Relaxed structures from a DFT study of W substituting for Ni at the coincidence interface of NiAl(110) with bcc Ta(110)

They can include metastable forms and reference structures, such as a clean host or a free molecule. Learned potentials proposed many of the starting structures, and made any amorphous part.

A slab (Al48Ni47Ta36W), relaxed in r2SCAN with the first 21 atoms held:
132
Lattice="8.5906 0 0 2.8635 8.0993 0 0 0 36.48" pbc="T T F"
Ta 1.503 1.775 13.38
Ta 4.367 1.775 13.38
Ta 7.23 1.775 13.38
Ta 3.086 4.408 13.448
Ta 5.95 4.408 13.448
Ta 8.814 4.408 13.448
Ta 4.67 7.041 13.38
Ta 7.533 7.041 13.38
Ta 10.397 7.041 13.38
Ni 1.654 0.359 15.676
Ni 4.518 0.359 15.676
Ni 7.381 0.359 15.676
Al 3.048 2.416 15.734
Al 5.911 2.416 15.734
Al 8.775 2.416 15.734
Ni 1.654 4.408 15.704
Ni 4.518 4.408 15.704
Ni 7.382 4.408 15.704
Al 3.125 6.4 15.734
Al 5.989 6.4 15.734
Al 8.852 6.4 15.734
W 4.043 1.708 4.814
Ta 0.211 0.386 6.441
Ta 5.918 0.389 6.384
Ta 2.172 3.031 6.378
Ta 7.875 3.032 6.443
Ta 6.979 5.719 6.449
Ta 9.764 5.768 6.44
Ta 3.964 5.824 6.453
Ta 3.03 0.272 6.576
Ta 5.053 3.146 6.572
Ta 1.195 1.716 8.727
Ta 6.913 1.703 8.73
Ta 3.08 4.425 8.716
Ta 8.823 4.4 8.694
Ta 7.854 7.103 8.728
Ta 10.699 7.125 8.704
Ta 4.056 1.709 8.829
Ta 5.987 4.438 8.768
Ta 4.945 7.093 8.785
Ta 2.167 3.083 11.042
Ta 5.038 3.075 11.05
Ta 7.896 3.081 11.039
Ta 9.736 5.741 11.026
Ta 0.221 0.358 11.085
Ta 3.081 0.364 11.101
Ta 5.947 0.358 11.091
Ta 4.005 5.734 11.055
Ta 6.868 5.751 11.057
Al 0.223 0.359 17.729
Al 3.087 0.359 17.729
Al 5.95 0.359 17.729
Ni 1.645 2.36 17.749
Ni 4.508 2.36 17.749
Ni 7.372 2.361 17.749
Al 3.087 4.407 17.75
Al 5.95 4.407 17.749
Al 8.814 4.407 17.75
Ni 4.528 6.455 17.745
Ni 7.392 6.456 17.745
Ni 10.255 6.455 17.744
Ni 1.654 0.359 19.766
Ni 4.519 0.358 19.767
Ni 7.382 0.358 19.767
Al 3.084 2.384 19.775
Al 5.948 2.384 19.775
Al 8.811 2.384 19.777
Ni 1.655 4.409 19.776
Ni 4.518 4.408 19.776
Ni 7.382 4.407 19.775
Al 3.089 6.433 19.769
Al 5.953 6.433 19.769
Al 8.817 6.432 19.769
Al 0.223 0.36 21.795
Al 3.088 0.359 21.794
Al 5.949 0.359 21.793
Ni 1.656 2.378 21.806
Ni 4.518 2.38 21.802
Ni 7.38 2.382 21.806
Al 3.088 4.408 21.798
Al 5.949 4.408 21.799
Al 8.814 4.407 21.799
Ni 4.52 6.439 21.788
Ni 7.382 6.435 21.788
Ni 10.246 6.437 21.793
Ni 1.66 0.359 23.819
Ni 4.52 0.356 23.816
Ni 7.376 0.361 23.812
Al 3.097 2.383 23.837
Al 5.94 2.384 23.837
Al 8.814 2.384 23.834
Ni 1.661 4.406 23.82
Ni 4.518 4.411 23.825
Ni 7.377 4.407 23.827
Al 3.087 6.436 23.816
Al 5.951 6.433 23.817
Al 8.814 6.43 23.817
Al 0.222 0.364 25.828
Al 3.089 0.361 25.842
Al 5.948 0.358 25.838
Al 3.089 4.41 25.842
Al 5.949 4.407 25.846
Al 8.815 4.404 25.831
Ni 4.518 6.44 25.849
Ni 7.382 6.428 25.849
Ni 10.245 6.434 25.85
Ni 1.68 2.389 25.867
Ni 4.519 2.384 25.926
Ni 7.357 2.378 25.867
Ni 4.522 0.347 27.838
Ni 1.646 0.36 27.842
Ni 7.384 0.374 27.836
Al 8.814 2.384 27.83
Ni 1.653 4.394 27.84
Ni 4.514 4.421 27.842
Ni 7.391 4.408 27.846
Al 3.081 6.441 27.866
Al 5.95 6.434 27.871
Al 8.82 6.428 27.866
Al 3.121 2.376 27.973
Al 5.916 2.392 27.973
Ni 1.565 2.381 29.767
Ni 7.472 2.387 29.767
Ni 4.501 6.356 29.791
Ni 10.246 6.433 29.78
Ni 7.4 6.511 29.791
Al 3.035 0.35 29.919
Al 5.989 0.383 29.918
Al 3.048 4.385 29.919
Al 6.002 4.418 29.92
Al 0.231 0.329 29.991
Al 8.806 4.439 29.993
